First-principles data

According to r2SCAN, the (010) Ga5P2AsSb2 surface in No. 44 (film 8.1 angstroms in thickness) has an ionisation energy of 4.85 eV.

According to PBEsol+DMFT, YMn8Fe4 in Immm has a maximum PM-phase persistent d-shell moment of 1.116 μ_B and a max. instantaneous d moment of 2.323 μ_B.